Calculated properties

FrKScAgCl6 (space group #216)
functional: TPSS
remark: doubtful: the cell and its end members may not have kept one structure
energy of mixing ΔE_mix (reference states: Fr2ScAgCl6 and K2ScAgCl6, both in space group Fm-3m): 1.904 meV/atom